First-principles data

With PET-OMat-S (machine-learned potential), we obtain for NaSb (P4/mmm) (-1% equibiaxial strain in (001)) an energy relative to the unstrained cell of 1.024 meV/atom and a mean in-plane stress, positive in tension of -0.624 GPa.
Calculations on Ga7Te10 (R32) (-2% equibiaxial strain in (0001)) with PET-MAD-S 1.6 (machine-learned potential) yield an energy relative to the unstrained cell of 4.067 meV/atom and a mean in-plane stress, positive in tension of -1.051 GPa.
With PBEsol, we obtain for SnGeO4 (Cmmm) (+1.5% shear strain between [100] and [001]) an energy relative to the unstrained cell of 1.108 meV/atom and a shear stress of 2.192 GPa.
Calculations on Ge3Si3N8 (Pm) (uniaxial [010] strain of -0.75%) with PET-MAD-S 1.6 (machine-learned potential) yield an energy relative to the unstrained cell of 0.862 meV/atom and a uniaxial stress, positive in tension of -3.313 GPa.